Simulation summary

CH2NC adsorbed on Ni-terminated δ-Ni2Si(100) (axes b < a < c) was studied in rev-vdW-DF2 (remark: this method missed its lab check), where its energy of formation from CH4(g), NH3(g) and H2(g) equals 3.27 eV.
fluorine interstitial (F_i) in a-InGaZnO4 quenched at a rate of 3 K/ps (at a site where it rests at charge -1 as a fluoride ion, with F bonded to Zn at 2.09 Å, Ga at 2.13 Å, In at 2.32 Å, Fermi level at the conduction band minimum, against ½F2) was studied in hybrid DFT (HSE06) (remark: a learned potential made the glass; not checked against measurements; one site in one model), where its defect formation energy, q = -1 equals -2.98 eV.
the CCCH2CHO adsorbate on W(110) was studied in RPBE//rev-vdW-DF2 (remark: the same calculation in rev-vdW-DF2 missed its lab check), where its energy of formation from CH4(g), H2O(g) and H2(g) equals 4.01 eV.
Within RPBE//rev-vdW-DF2, Ti(NH3)I3 adsorbed on the N/Ti-terminated TiN(100) surface (remark: the same calculation in rev-vdW-DF2 missed its lab check) is found to have a formation energy taking Ti(s), HI(g), NH3(g) and H2(g) as the reference states of -4.92 eV.
Within optB88-vdW//rev-vdW-DF2, IrH(PF3)3 adsorbed on Al/Ir-terminated IrAl(110) (remark: the same calculation in rev-vdW-DF2 missed its lab check) is found to have a formation energy taking Ir(s), HF(g), PH3(g) and H2(g) as the reference states of -8.50 eV.
a single N-for-O substitution in an amorphous oxide with cation composition In:Ga:Zn = 2:3:1 (O site with bonds to Ga (1.84, 1.85 Å) and In (2.16 Å) before defect formation, εF at the CBM, μ = ½E(N2) and ½E(O2)) was studied in DD-PBE0 (remark: a learned potential made the glass; not checked against measurements, and a related check on crystals missed; one site in one model), where its defect formation energy, q = +1 equals 6.96 eV and its defect formation energy, q = -1 equals 3.31 eV.
Within HSE06 (relaxed in HSE06), F interstitial in amorphous In-Ga-Zn-O (In:Ga:Zn = 10:1:1) (site where it relaxes to a fluoride ion in the -1 charge state, d(F–Zn) = 2.10 Å, d(F–In) = 2.17, 2.35 Å, EF = EC, μ_F = ½E(F2)) (remark: a learned potential made the glass; not checked against measurements; one site in one model) is found to have a defect formation energy, q = -1 of -2.80 eV.
Within optB88-vdW//rev-vdW-DF2, the cyclo[C(CH2CH)CH(O)CHCHCHCH] surface species on ruthenium (10-11) (remark: the same calculation in rev-vdW-DF2 missed its lab check) is found to have an energy of formation from CH4(g), H2O(g) and H2(g) of 6.00 eV.
the Al(CH3)Cl adsorbate on Co(0001) was studied in optB88-vdW//rev-vdW-DF2 (remark: the same calculation in rev-vdW-DF2 missed its lab check; some starts fell apart, so it may be short-lived), where its formation energy taking Al(s), CH4(g), HCl(g) and H2(g) as the reference states equals -2.07 eV.
RhHF5 adsorbed on the Al/Rh-terminated RhAl(110) surface was studied in rev-vdW-DF2 (remark: this method missed its lab check; the surface itself rearranges; some starts fell apart, so it may be short-lived), where its reaction energy of formation from solid rhodium, gaseous HF and gaseous H2 equals 0.60 eV.
TaNF4_ad on N-term. ε-TaN(10-11) was studied in RPBE//rev-vdW-DF2 (remark: the same calculation in rev-vdW-DF2 missed its lab check), where its formation energy taking Ta(s), HF(g), NH3(g) and H2(g) as the reference states equals -7.06 eV.
Within rev-vdW-DF2, CH2C(O)CHNC adsorbed on Cu(111) (remark: this method missed its lab check) is found to have a formation energy referenced to gas-phase CH4, NH3, H2O and H2 of 7.19 eV.
Within hybrid DFT (HSE06), a water interstitial (H2O or 2 OH) in amorphous In-Ga-Zn oxide of atomic ratio In:Ga:Zn = 1:2:1 (at a site beside a void where it rests at charge 0 as two hydroxyls, with O bonded to Ga at 2.06 Å, In at 2.19 Å, In at 2.39 Å, and O bonded to Ga at 1.90 Å, Zn at 2.20 Å, Zn at 2.32 Å, Fermi level at the conduction band minimum, against water vapour) (remark: a learned potential made the glass; not checked against measurements, and a related check on crystals missed; without dispersion; one site in one model; includes a lasting rearrangement of the glass) is found to have a defect formation energy, q = 0 of -0.92 eV.
O_i in a-In-Zn-O (In:Zn = 5:1) (at a site where it rests at charge 0 as a peroxide ion, with O bonded to In at 2.24 Å, In at 2.26 Å, In at 2.48 Å, and O bonded to Zn at 1.99 Å, In at 2.16 Å, In at 2.47 Å, Fermi level at the conduction band minimum, against ½O2) was studied in hybrid DFT (HSE06) (remark: a learned potential made the glass; not checked against measurements, and a related check on crystals missed; a single hole may be bound too weakly; one site in one model; a lower form of another sort isn't counted), where its defect formation energy, q = -1 equals 0.66 eV.
Within hybrid DFT (HSE06), O-site Cl in amorphous In-Zn mixed oxide ([In]:[Zn] = 2:1) (EF = EC, relative to ½Cl2 and ½O2, O site bonded in the pristine host to In at 2.11, 2.14 and 2.16 Å and Zn at 2.39 Å) (remark: a learned potential made the glass; not checked against measurements; one site in one model) is found to have a defect formation energy, q = +1 of 1.16 eV.
Within optB88-vdW//rev-vdW-DF2, Rh(CO) adsorbed on Rh(211) (remark: the same calculation in rev-vdW-DF2 missed its lab check) is found to have a formation energy taking Rh(s), CH4(g), H2O(g) and H2(g) as the reference states of 0.97 eV.
a V_O filled by one H in amorphous In-Zn-O, In:Zn = 1:5 (mean over sites, Fermi level at the conduction band minimum, against ½O2 and ½H2) was studied in DFT (r2SCAN) (remark: a learned potential made the glass; not checked against measurements), where its defect formation energy, q = +1 equals 2.79 eV.
Within HISS, O-site N in amorphous Ga-Zn mixed oxide ([Ga]:[Zn] = 1:1) (O site, original bond lengths 1.91 Å (Ga) and 1.98, 2.00, 2.02 Å (Zn), Fermi energy at the CBM, relative to ½N2 and ½O2) (remark: a learned potential made the glass; not checked against measurements, and a related check on crystals missed; one site in one model) is found to have a defect formation energy, q = +1 of 6.06 eV and a defect formation energy, q = -1 of 3.65 eV.
SiH3 on Si-terminated C54-TiSi2(111) was studied in r2SCAN+rVV10//rev-vdW-DF2 (remark: the same calculation in rev-vdW-DF2 missed its lab check), where its formation energy w.r.t. SiH4(g) + H2(g) equals -0.43 eV.
cyclo[C(CH2)CCHCHCH] adsorbed on Sc/Si-terminated ScSi(010) (axes c < a < b) was studied in r2SCAN+rVV10//rev-vdW-DF2 (remark: the same calculation in rev-vdW-DF2 missed its lab check), where its formation energy w.r.t. CH4(g) + H2(g) equals 6.46 eV.
O-site N in amorphous Ga-Zn mixed oxide ([Ga]:[Zn] = 2:1) (on a threefold O site with Ga neighbors at 1.86, 1.92 and 2.02 Å in the pristine host, Fermi energy at the conduction band edge, with respect to ½N2 and ½O2) was studied in HSE06 (relaxed in HSE06) (remark: a learned potential made the glass; not checked against measurements, and a related check on crystals missed; one site in one model; includes a lasting rearrangement of the glass), where its defect formation energy, q = +1 equals 6.20 eV.
Within HSE06 (relaxed in HSE06), molecular O2 at an interstitial site in a-In-Ga-O (In:Ga atomic ratio 1:2) (at a void-edge site hosting molecular O2 (S = 1) at q = 0, neither O coordinated to a metal, EF = EC, O2 gas reference) (remark: a learned potential made the glass; not checked against measurements, and a related check on crystals missed; without dispersion; one site in one model) is found to have a defect formation energy, q = 0 of 1.45 eV and a defect formation energy, q = -1 of 0.28 eV.
Ru(CO) adsorbed at the Ru/Si-terminated (110) face of CsCl-type RuSi was studied in r2SCAN+rVV10//rev-vdW-DF2 (remark: the same calculation in rev-vdW-DF2 missed its lab check), where its formation energy taking Ru(s), CH4(g), H2O(g) and H2(g) as the reference states equals 2.72 eV.
N(CH3)2 adsorbed on the Ni/Si-terminated NiSi(111) surface was studied in optB88-vdW//rev-vdW-DF2 (remark: the same calculation in rev-vdW-DF2 missed its lab check), where its energy of formation from CH4(g), NH3(g) and H2(g) equals 0.56 eV.
interstitial O in amorphous In-Zn oxide (In:Zn = 1:3) (at a site where it rests at charge 0 as a peroxide ion, with O bonded to Zn at 1.94 Å, Zn at 2.08 Å, Zn at 2.15 Å, and O bonded to Zn at 1.99 Å, Zn at 2.14 Å, Zn at 2.29 Å, Fermi level at the conduction band minimum, against ½O2) was studied in HISS (remark: a learned potential made the glass; not checked against measurements, and a related check on crystals missed; one site in one model), where its defect formation energy, q = 0 equals 0.68 eV.
the cyclo[C(CHCH3)CHCH(O)CHCHCH] surface species on molybdenum (111) was studied in RPBE//rev-vdW-DF2 (remark: the same calculation in rev-vdW-DF2 missed its lab check), where its energy of formation from CH4(g), H2O(g) and H2(g) equals 8.73 eV.
star-C4 adsorbed on Al-terminated RuAl(100) (star-C4: three bare carbon atoms around a fourth) was studied in RPBE//rev-vdW-DF2 (remark: the same calculation in rev-vdW-DF2 missed its lab check; some starts fell apart, so it may be short-lived), where its formation energy w.r.t. CH4(g) + H2(g) equals 11.47 eV.
Within HISS, interstitial O in amorphous In-Ga-Zn oxide (In:Ga:Zn = 2:1:1) (at a site where it rests at charge 0 as a peroxide ion, with O bonded to In at 2.18 Å, Ga at 2.19 Å, In at 2.24 Å, and O bonded to In at 2.11 Å, Fermi level at the conduction band minimum, against ½O2) (remark: a learned potential made the glass; not checked against measurements, and a related check on crystals missed; one site in one model) is found to have a defect formation energy, q = 0 of 0.82 eV and a defect formation energy, q = -2 of -1.53 eV.
Within RPBE//rev-vdW-DF2, Ta(CH3)2 surface species on an Al3Ta(110) slab with aluminum termination (remark: the same calculation in rev-vdW-DF2 missed its lab check) is found to have a reaction energy of formation from solid tantalum, gaseous CH4 and gaseous H2 of 2.28 eV.
Within rev-vdW-DF2, atomic N on the mixed Al/Sc-terminated Al3Sc(111) surface (remark: this method missed its lab check) is found to have a formation energy w.r.t. NH3(g) + H2(g) of -0.36 eV.
Within DFT (r2SCAN), a single F-for-O substitution in an amorphous oxide with cation composition In:Ga:Zn = 3:1:2 (mean over sites, Fermi level at the conduction band minimum, against ½F2 and ½O2) (remark: a learned potential made the glass; not checked against measurements; some sites trap no further electrons) is found to have a defect formation energy, q = +1 of -1.20 eV.
Within r2SCAN+rVV10//rev-vdW-DF2, Al(N(CH3)2)(acac) adsorbed on Al/Ni-terminated NiAl(110) (acac: acetylacetonate) (remark: the same calculation in rev-vdW-DF2 missed its lab check) is found to have a formation energy relative to Al(s), CH4(g), H2O(g), NH3(g) and H2(g) of 3.77 eV.